{"formula": "a-Si3N4 slab terminated by NH2 (4.3 nm⁻²) and NH (4.3 nm⁻²)", "case": "H2 adsorbed on a full inhibitor layer of hexafluoroacetylacetone (enol) (bound by Hhfac + NH2* → C5HO2F6* + NH3; 1.7 per nm²), 1.16 nm² cell", "xc": "transition-state theory on rev-vdW-DF2//r2SCAN+rVV10", "remark": "r2SCAN+rVV10 missed its lab check on layers' densities and losses; one patch of a glass that a learned potential made; the slab has a lower form", "log10 of the rate constant for non-dissociative desorption in s⁻¹ at 150 °C": 12.3, "log10 of the rate constant for non-dissociative desorption in s⁻¹ at 250 °C": 12.3, "log10 of the rate constant for non-dissociative desorption in s⁻¹ at 350 °C": 12.2, "log10 of the rate constant for non-dissociative desorption in s⁻¹ at 450 °C": 12.2}
{"formula": "amorphous SiO2 with 4.1×10¹⁴ OH/cm²", "case": "WF6 adsorbed on a full inhibitor layer of acetic acid (bound by AcOH + OH* → C2H3O2* + H2O; 3.4 per nm²), 1.45 nm² cell", "xc": "transition-state theory on HSE06-D3(BJ)//r2SCAN+rVV10", "remark": "not checked against measurements; one patch of a glass that a learned potential made; the slab has a lower form; with estimated vibrations", "log10 of the rate constant for non-dissociative desorption in s⁻¹ at 250 °C": 12.5}
{"formula": "bare Cu(111)", "case": "tetrakis(tert-butoxo)hafnium adsorbed on a full inhibitor layer of pyridine (bound by pyridine → C5H4N* + ½ H2; 4.7 per nm²), less one molecule per cell,, 1.48 nm² cell", "xc": "transition-state theory on rev-vdW-DF2//r2SCAN+rVV10", "remark": "not checked against measurements; with estimated vibrations", "log10 of the rate constant for non-dissociative desorption in s⁻¹ at 150 °C": 12.8}
{"formula": "pristine Ru(0001)", "case": "tetrakis(dimethylamido)hafnium adsorbed on a full inhibitor layer of ethanethiol (bound by EtSH → C2H5S* + ½ H2; 6.3 per nm²), less one molecule per cell,, 1.57 nm² cell", "xc": "transition-state theory on optB88-vdW//r2SCAN+rVV10", "remark": "not checked against measurements; with estimated vibrations", "log10 of the rate constant for non-dissociative desorption in s⁻¹ at 150 °C": 10.6, "log10 of the rate constant for non-dissociative desorption in s⁻¹ at 250 °C": 12.3}
{"formula": "bare W(110)", "case": "HfCl4 adsorbed on a full inhibitor layer of ethanol (bound by EtOH → C2H5O* + ½ H2; 6.7 per nm²), less one molecule per cell,, 1.48 nm² cell", "xc": "transition-state theory on optB88-vdW//r2SCAN+rVV10", "remark": "not checked against measurements; it binds more strongly between the inhibitors; rates may be too high at low temperature; the reference layer relaxed to a lower form; with estimated vibrations", "log10 of the rate constant for non-dissociative desorption in s⁻¹ at 150 °C": 11.9, "log10 of the rate constant for non-dissociative desorption in s⁻¹ at 250 °C": 12.8}
{"formula": "amorphous InGaZnO4 with 6.9×10¹⁴ OH/cm²", "case": "tetrakis(dimethylamido)hafnium adsorbed on a full inhibitor layer of (dimethylamino)trimethylsilane (bound by SiMe3(NMe2) + H* → SiC3H9* + C2H7N; 3.4 per nm²), less one molecule per cell,, 1.16 nm² cell", "xc": "transition-state theory on rev-vdW-DF2//r2SCAN+rVV10", "remark": "not checked against measurements; one patch of a glass that a learned potential made; the slab has a lower form; with estimated vibrations", "log10 of the rate constant for non-dissociative desorption in s⁻¹ at 150 °C": 12.2}
{"formula": "amorphous HfO2 with 6.7×10¹⁴ OH/cm²", "case": "tetrakis(dimethylamido)hafnium adsorbed on a full inhibitor layer of pivalic acid (bound by tBuCOOH + OH* → C5H9O2* + H2O; 3.3 per nm²), 1.19 nm² cell", "xc": "transition-state theory on ωB97M-V//r2SCAN+rVV10", "remark": "not checked against measurements; one patch of a glass that a learned potential made; with estimated vibrations", "log10 of the rate constant for non-dissociative desorption in s⁻¹ at 150 °C": 11.8}
{"formula": "hydroxylated monoclinic ZrO2(-111), with 4.5 bridging OH per nm²", "case": "tetrakis(dimethylamido)hafnium adsorbed on a full inhibitor layer of trimethoxy(propyl)silane (bound by Si(nPr)(OMe)3 + H* → SiC5H13O2* + CH4O; 2.3 per nm²), 1.33 nm² cell", "xc": "transition-state theory on optB88-vdW//r2SCAN+rVV10", "remark": "not checked against measurements; with estimated vibrations", "log10 of the rate constant for non-dissociative desorption in s⁻¹ at 150 °C": 10.8, "log10 of the rate constant for non-dissociative desorption in s⁻¹ at 250 °C": 12.4}